DFT results

When adsorbed MoF on the Si-terminated (110) surface of Mo$_3$Si at a preadsorbed Si coverage of 14.8 atoms nm⁻² (1.35 nm² surface supercell) is calculated with r2SCAN+rVV10//rev-vdW-DF2 (remark: the same calculation in rev-vdW-DF2 missed its lab check on clean surfaces; the surface itself rearranges; the layer has a lower arrangement that the search missed), the formation energy referenced to solid Mo and gas-phase HF and H$_2$ is -1.12 eV and the adsorption energy penalty vs. the clean surface (positive = weaker binding) is -0.64 eV.
When SiH2Cl adsorbed on Si-terminated tetragonal MoSi2(112) precovered with 3.6 (Cp) per nm² (1.65 nm² surface supercell) is calculated with r2SCAN+rVV10//rev-vdW-DF2 (remark: the same calculation in rev-vdW-DF2 missed its lab check on clean surfaces; the search may have missed a lower arrangement of the layer), the formation energy E$_f$ with respect to gaseous SiH$_4$, HCl and H$_2$ is -0.88 eV.
When Ni(PF$_3$) on the Ni-terminated (100) surface of δ-Ni$_2$Si (axes b < a < c) bearing 15.3 Si atoms per nm² (1.05 nm² surface supercell) is calculated with RPBE//rev-vdW-DF2 (remark: the same calculation in rev-vdW-DF2 missed its lab check on clean surfaces), the formation energy ΔE$_f$ with respect to solid nickel and gaseous HF, PH$_3$ and H$_2$ is -2.22 eV and the adsorption energy penalty vs. the clean surface (positive = weaker binding) is 0.03 eV.
When interstitial F in amorphous In-Ga-Zn oxide (In:Ga:Zn = 4:1:1) (at a site where it rests at charge -1 as a fluoride ion, with F bonded to In at 2.08 Å, In at 2.16 Å, In at 2.27 Å, Fermi level at the conduction band minimum, against ½F2) is calculated with r²SCAN (remark: a learned potential made the glass; not checked against measurements; one site in one model), the formation energy of the defect in the -1 charge state is -2.77 eV.
When SiH3SiHSiH3 adsorbed on Co/Si-terminated CoSi(100) precovered with 3.4 CH2CHCH2 per nm² (1.17 nm² cell) is calculated with optB88-vdW//rev-vdW-DF2 (remark: the same calculation in rev-vdW-DF2 missed its lab check on clean surfaces; the layer rearranges into a higher form than its reference, and a lower one may exist), the formation energy (reference species: SiH$_4$(g), H$_2$(g)) is -0.95 eV and the adsorption energy penalty vs. the clean surface (positive = weaker binding) is 2.12 eV.
When interstitial F in non-crystalline Ga-Zn oxide of metal ratio Ga:Zn = 5:1 (site where it relaxes to a fluoride ion in charge state -1, F coordinated to two Ga atoms at 1.94 and 1.95 Å, E$_F$ at the CBM, relative to ½F$_2$) is calculated with r²SCAN (remark: a learned potential made the glass; not checked against measurements; one site in one model), the formation energy of the defect in the -1 charge state is -3.43 eV.
When CH3CHOH adsorbed on Mo(110) precovered with 2.7 CH2CHCH2 per nm² (1.12 nm² cell) is calculated with RPBE//rev-vdW-DF2 (remark: the same calculation in rev-vdW-DF2 missed its lab check on clean surfaces), the formation energy E$_f$ with respect to gaseous CH$_4$, H$_2$O and H$_2$ is 2.70 eV and the adsorption energy penalty vs. the clean surface (positive = weaker binding) is 0.56 eV.
We ran optB88-vdW//rev-vdW-DF2 on NH2 adsorbed on Rh(100) (remark: the same calculation in rev-vdW-DF2 missed its lab check) and found that its formation energy (reference species: NH$_3$(g), H$_2$(g)) is -0.82 eV.
When V_Si near the interface of HfO$_2$ over SiO$_2$ on Si$_{0.5}$Ge$_{0.5}$(001) biaxially strained to Si (7.4 Å into the Si0.5Ge0.5 from interface 1, the upper (001) face of Si0.5Ge0.5 against SiO2, at a site bonded to 4 Si, Fermi level at the VBM of Si0.5Ge0.5, against Si) is calculated with HISS (remark: one site in one model; the defect moves or rebonds away from this site; its rebonding leaves an atom further out short of a bond; not checked against measurements), the formation energy, charge state -2 is 4.54 eV.
When interstitial C near the interface of Al2O3 on 4H-SiC(0001) (3.1 Å into the amorphous Al2O3 from interface 1, the Si face, (0001), of 4H-SiC against Al2O3, bonded to 1 Al + 2 O at charge +2, bonded to 4 Al at charge -4, Fermi level at the VBM of 4H-SiC, against graphite) is calculated with r²SCAN (remark: one site in one model; not checked against measurements), the formation energy, charge state 0 is 4.08 eV and the formation energy, charge state -1 is 5.42 eV.
We ran HISS on the H interstitial near the amorphous HfO$_2$/monolayer WSe$_2$ interface (0.4 Å into the monolayer WSe2 from interface 2, bonded to 1 O at charge +1, bonded to 2 Hf at charge -1, Fermi level at the VBM of monolayer WSe2, against H2 molecules) (remark: one site in one model; not checked against measurements) and found that its formation energy, charge state +1 is -1.60 eV.
We ran rev-vdW-DF2 on Co/Si-terminated CoSi$_2$(110) with adsorbed CHCHCCC (remark: this method missed its lab check) and found that its formation energy (reference species: CH$_4$(g), H$_2$(g)) is 6.23 eV.
When O at an interstitial site in amorphous In-Ga-Zn oxide (In:Ga:Zn = 1:4:1 at. ratio) (site where the defect resides as a peroxide in charge state 0, first O coordinated by Ga (1.92, 1.95 Å), second O by Ga (2.03 Å) and Zn (2.06 Å), Fermi level at the conduction band minimum, relative to ½O$_2$) is calculated with r²SCAN (remark: a learned potential made the glass; not checked against measurements, and a related check on crystals missed; one site in one model; includes a lasting rearrangement of the glass), the formation energy of the defect in the -2 charge state is -1.37 eV.
When CH$_3$O* on Ru(10$\bar{1}$5) bearing 2.4 pre-adsorbed N,N′-dimethylacetamidinate (Me-amd) ligands per nm² (1.69 nm² cell, Me-amd: N,N'-dimethylacetamidinate) is calculated with optB88-vdW//rev-vdW-DF2 (remark: the same calculation in rev-vdW-DF2 missed its lab check on clean surfaces), the formation energy E$_f$ with respect to gaseous CH$_4$, H$_2$O and H$_2$ is 0.54 eV.
When the SiO$_2$/4H-SiC(1$\bar{1}$00) interface with one nearby C atom replaced by Si (5.6 Å into the 4H-SiC from interface 1, at a site bonded to 4 Si, Fermi level at the VBM of 4H-SiC, against Si and graphite) is calculated with HISS (remark: one site in one model; not checked against measurements), the formation energy, charge state +2 is 4.06 eV, the formation energy, charge state +1 is 4.09 eV and the formation energy, charge state 0 is 4.71 eV.
We ran HSE06 on interstitial H near the interface of Al2O3 on In-terminated InP(001) (0.5 Å into the amorphous Al2O3 from interface 2, the lower cation-terminated (001) face of InP against Al2O3, bonded to 1 O at charge +1, Fermi level at the VBM of InP, against H2 molecules) (remark: one site in one model; includes a wider rearrangement of the stack; not checked against measurements) and found that its formation energy, charge state +1 is -1.89 eV.